Calculated properties

FePt9Cu2 [P4/mmm, no. 123]
functional: EAM (force field)
remark: without LO-TO splitting
highest Γ-point phonon frequency: 202 cm-1